First-principles data

Calculations on a Re-on-Sr substitution in cubic TiSrO<sub>3</sub> (No. 221) with DFT (r2SCAN) yield a distance from the Re atom to its nearest neighbour, O (charge +1) of 1.95 Å and a displacement of the Re atom from the lattice site (charge +1) of 1.09 Å.